r²SCAN run on FeRh4PdGa2 (No. 123) finished: electrons per atom (filled shells, Ga 4s) = 1.2, band centre from the Fermi level (filled shells, Ga 4s) = -7.28 eV, electrons per atom (filled shells, Ga 4p) = 2.2, band centre from the Fermi level (filled shells, Ga 4p) = -4.01 eV
r²SCAN run on BaHf(PO4)2 (No. 164) finished: electrons per atom (filled shells, O 2p) = 5.1, band centre from the valence band top (filled shells, O 2p) = -2.61 eV
r²SCAN run on CuGaTeS (No. 9) finished: electrons per atom (filled shells, Cu 3d) = 9.8, band centre from the valence band top (filled shells, Cu 3d) = -2.10 eV, electrons per atom (filled shells, Ga 4s) = 1.1, band centre from the valence band top (filled shells, Ga 4s) = -7.80 eV, electrons per atom (filled shells, Ga 4p) = 1.8, electrons per atom (filled shells, Te 5s) = 1.7
r²SCAN run on ThMn12-type ZrFe12 (I4/mmm) finished: electrons per atom (filled shells, Zr 4d) = 3.1, band centre from the Fermi level (filled shells, Zr 4d) = -2.38 eV, electrons per atom (filled shells, Fe 3d) = 6.8, band centre from the Fermi level (filled shells, Fe 3d) = -2.49 eV
r2SCAN+rVV10 run on TaMoSb (No. 129) finished: electrons per atom (filled shells, Ta 5d) = 3.9, band centre from the Fermi level (filled shells, Ta 5d) = -2.31 eV, electrons per atom (filled shells, Mo 4d) = 5.4, band centre from the Fermi level (filled shells, Mo 4d) = -2.37 eV, electrons per atom (filled shells, Sb 5s) = 1.7, band centre from the Fermi level (filled shells, Sb 5s) = -9.27 eV
r²SCAN run on hexagonal Laves phase FeBe2 finished: electrons per atom (filled shells, Fe 3d) = 6.7, band centre from the Fermi level (filled shells, Fe 3d) = -2.52 eV
r²SCAN run on KHg(OCN)3 (No. 62) finished: electrons per atom (filled shells, O 2p) = 4.6, band centre from the valence band top (filled shells, O 2p) = -4.40 eV, electrons per atom (filled shells, N 2p) = 4.0, band centre from the valence band top (filled shells, N 2p) = -2.82 eV
r²SCAN run on Y5Rh2Ag (No. 140) finished: electrons per atom (filled shells, Y 4d) = 2.0, band centre from the Fermi level (filled shells, Y 4d) = -1.85 eV, electrons per atom (filled shells, Rh 4d) = 8.4, band centre from the Fermi level (filled shells, Rh 4d) = -2.64 eV, electrons per atom (filled shells, Ag 4d) = 9.7, band centre from the Fermi level (filled shells, Ag 4d) = -5.09 eV
r²SCAN run on Ba2Zn3In2 (No. 12) finished: electrons per atom (filled shells, Ba 5p) = 6.0, band centre from the Fermi level (filled shells, Ba 5p) = -14.04 eV, electrons per atom (filled shells, Zn 3d) = 10, band centre from the Fermi level (filled shells, Zn 3d) = -7.46 eV, electrons per atom (filled shells, In 5s) = 1.6, band centre from the Fermi level (filled shells, In 5s) = -5.23 eV
r2SCAN+rVV10 run on Rb6InAs3 (No. 11) finished: electrons per atom (filled shells, Rb 4p) = 6.0, band centre from the valence band top (filled shells, Rb 4p) = -12.25 eV, electrons per atom (filled shells, In 5s) = 1.1, band centre from the valence band top (filled shells, In 5s) = -5.46 eV, electrons per atom (filled shells, In 5p) = 2.0, electrons per atom (filled shells, As 4s) = 1.7
r²SCAN run on CaPt4Zn8 (I4/mmm) finished: electrons per atom (filled shells, Pt 5d) = 9.3, band centre from the Fermi level (filled shells, Pt 5d) = -3.73 eV, electrons per atom (filled shells, Zn 3d) = 10, band centre from the Fermi level (filled shells, Zn 3d) = -7.59 eV
r²SCAN run on YPd6Ge4 (No. 187) finished: electrons per atom (filled shells, Ge 4p) = 2.8, band centre from the Fermi level (filled shells, Ge 4p) = -4.05 eV
r²SCAN run on U3Ir3Sb4 (No. 220) finished: electrons per atom (filled shells, U 6d) = 2.9, band centre from the Fermi level (filled shells, U 6d) = -2.94 eV, electrons per atom (filled shells, U 5f) = 2.9, band centre from the Fermi level (filled shells, U 5f) = -0.79 eV, electrons per atom (filled shells, Ir 5d) = 8.0, band centre from the Fermi level (filled shells, Ir 5d) = -2.94 eV
r²SCAN run on ScAuSi (No. 11) finished: electrons per atom (filled shells, Sc 3d) = 1.9, band centre from the Fermi level (filled shells, Sc 3d) = -2.52 eV, electrons per atom (filled shells, Au 5d) = 9.5, band centre from the Fermi level (filled shells, Au 5d) = -6.04 eV, electrons per atom (filled shells, Si 3p) = 3.4, band centre from the Fermi level (filled shells, Si 3p) = -3.69 eV
r²SCAN run on LaNiAuSi2 (No. 119) finished: electrons per atom (filled shells, Au 5d) = 9.5, band centre from the Fermi level (filled shells, Au 5d) = -5.87 eV, electrons per atom (filled shells, Si 3p) = 3.0, band centre from the Fermi level (filled shells, Si 3p) = -3.58 eV
r²SCAN run on MgSn(CO3)2 (R-3) finished: electrons per atom (filled shells, O 2p) = 4.8, band centre from the valence band top (filled shells, O 2p) = -4.14 eV
r2SCAN+rVV10 run on Ba3Ag4As4 (No. 71) finished: electrons per atom (filled shells, As 4p) = 4.4, band centre from the Fermi level (filled shells, As 4p) = -2.54 eV
r²SCAN run on LaMg4Pd2 (No. 136) finished: electrons per atom (filled shells, La 5d) = 2.4, band centre from the Fermi level (filled shells, La 5d) = -2.03 eV, electrons per atom (filled shells, La 4f) = 0.2, band centre from the Fermi level (filled shells, La 4f) = -1.75 eV, electrons per atom (filled shells, Pd 4d) = 9.6, band centre from the Fermi level (filled shells, Pd 4d) = -3.22 eV
r2SCAN+rVV10 run on C3H5N3O5Sr (No. 46) finished: electrons per atom (filled shells, C 2p) = 1.8, band centre from the valence band top (filled shells, C 2p) = -6.12 eV, electrons per atom (filled shells, O 2p) = 4.9, band centre from the valence band top (filled shells, O 2p) = -2.96 eV, electrons per atom (filled shells, N 2p) = 3.9, band centre from the valence band top (filled shells, N 2p) = -3.88 eV
r²SCAN run on Hf2Pt2AlBi (No. 122) finished: electrons per atom (filled shells, Hf 5d) = 2.9, band centre from the valence band top (filled shells, Hf 5d) = -2.48 eV, electrons per atom (filled shells, Pt 5d) = 8.8, band centre from the valence band top (filled shells, Pt 5d) = -4.08 eV, electrons per atom (filled shells, Al 3p) = 2.5, band centre from the valence band top (filled shells, Al 3p) = -2.43 eV
r2SCAN+rVV10 run on Ag4Te3 (No. 227) finished: electrons per atom (filled shells, Ag 4d) = 9.8, band centre from the Fermi level (filled shells, Ag 4d) = -4.04 eV, electrons per atom (filled shells, Te 5s) = 1.8, band centre from the Fermi level (filled shells, Te 5s) = -11.22 eV, electrons per atom (filled shells, Te 5p) = 4.6, band centre from the Fermi level (filled shells, Te 5p) = -2.54 eV
r2SCAN+rVV10 run on Cm2Sb (No. 139) finished: electrons per atom (filled shells, Sb 5p) = 3.5, band centre from the Fermi level (filled shells, Sb 5p) = -3.16 eV
r²SCAN run on Sc2ZrNi3Al3 (No. 38) finished: electrons per atom (filled shells, Al 3p) = 2.5, band centre from the Fermi level (filled shells, Al 3p) = -2.80 eV
r²SCAN run on V6FeGa (No. 200) finished: electrons per atom (filled shells, Ga 4p) = 2.7, band centre from the Fermi level (filled shells, Ga 4p) = -3.15 eV
r²SCAN run on Y3Mg2RhIr2Zn (Amm2) finished: electrons per atom (filled shells, Y 4d) = 2.2, band centre from the Fermi level (filled shells, Y 4d) = -2.65 eV, electrons per atom (filled shells, Rh 4d) = 8.8, band centre from the Fermi level (filled shells, Rh 4d) = -2.33 eV, electrons per atom (filled shells, Ir 5d) = 8.4, band centre from the Fermi level (filled shells, Ir 5d) = -2.49 eV
r2SCAN+rVV10 run on CsAgPS3 (C2/m) finished: electrons per atom (filled shells, Cs 5p) = 6.0, band centre from the valence band top (filled shells, Cs 5p) = -7.20 eV, electrons per atom (filled shells, Ag 4d) = 9.8, band centre from the valence band top (filled shells, Ag 4d) = -3.29 eV, electrons per atom (filled shells, P 3p) = 2.9, electrons per atom (filled shells, S 3p) = 4.7
r2SCAN+U run on Cu3GaF8 (No. 4) finished: electrons per atom (filled shells, Cu 3d) = 9.4, band centre from the valence band top (filled shells, Cu 3d) = -3.56 eV, electrons per atom (filled shells, Ga 4s) = 0.4, band centre from the valence band top (filled shells, Ga 4s) = -8.92 eV, electrons per atom (filled shells, Ga 4p) = 0.5, band centre from the valence band top (filled shells, Ga 4p) = -7.02 eV
r²SCAN run on NiRuIr2 (Pmmm) finished: electrons per atom (filled shells, Ni 3d) = 8.8, band centre from the Fermi level (filled shells, Ni 3d) = -1.99 eV, electrons per atom (filled shells, Ru 4d) = 7.2, band centre from the Fermi level (filled shells, Ru 4d) = -3.47 eV, electrons per atom (filled shells, Ir 5d) = 7.9, band centre from the Fermi level (filled shells, Ir 5d) = -3.77 eV
r²SCAN run on Ca4ScPd5 (No. 123) finished: electrons per atom (filled shells, Sc 3d) = 1.8, band centre from the Fermi level (filled shells, Sc 3d) = -2.43 eV, electrons per atom (filled shells, Pd 4d) = 9.6, band centre from the Fermi level (filled shells, Pd 4d) = -2.91 eV
r²SCAN run on BaZnF4 (No. 88) finished: electrons per atom (filled shells, Ba 5p) = 5.9, band centre from the valence band top (filled shells, Ba 5p) = -8.59 eV, electrons per atom (filled shells, Zn 3d) = 9.9, band centre from the valence band top (filled shells, Zn 3d) = -2.47 eV, electrons per atom (filled shells, F 2p) = 5.8, band centre from the valence band top (filled shells, F 2p) = -1.60 eV
r²SCAN run on BiScNbO6 (P42nm) finished: electrons per atom (filled shells, Nb 4d) = 2.5, band centre from the Fermi level (filled shells, Nb 4d) = -4.56 eV, electrons per atom (filled shells, O 2p) = 4.9, band centre from the Fermi level (filled shells, O 2p) = -3.25 eV
r²SCAN run on Mn2CoSn (No. 44) finished: electrons per atom (filled shells, Mn 3d) = 5.7, band centre from the Fermi level (filled shells, Mn 3d) = -3.15 eV, electrons per atom (filled shells, Co 3d) = 7.8, band centre from the Fermi level (filled shells, Co 3d) = -2.63 eV, electrons per atom (filled shells, Sn 5s) = 1.5, band centre from the Fermi level (filled shells, Sn 5s) = -8.79 eV